{"formula": "GdSrLiTe3", "sg": "Cmcm", "xc": "r²SCAN+rVV10", "m*_DOS (electrons) [mₑ]": 0.55, "effective conduction band density of states (300 K) [cm^-3]": 1e+19, "energy separation to the next conduction band of the same spin [eV]": 0.30, "valence-band hole effective mass [mₑ]": 0.59, "valence-band density-of-states effective mass [mₑ]": 0.70, "300 K effective density of valence-band states NV [cm^-3]": 1.5e+19}
{"formula": "CsRb3Np2S6", "sg": "C2/m", "xc": "r²SCAN+rVV10", "m*_DOS (electrons) [mₑ]": 12, "effective conduction band density of states (300 K) [cm^-3]": 1.1e+21, "energy separation to the next conduction band of the same spin [eV]": 0.09, "valence-band hole effective mass [mₑ]": 2.3, "valence-band density-of-states effective mass [mₑ]": 2.2, "300 K effective density of valence-band states NV [cm^-3]": 8.2e+19}